Computed values

[r²SCAN+SOC] CdCl₃Fr (space group P6₃/mmc): mean atomic volume = 32 Å³/atom
[DFT-HSE06] Rh3Si (space group I4/mcm) (remark: doubtful: it includes the strain energy of another functional's geometry): ΔEf = -0.7 eV atom⁻¹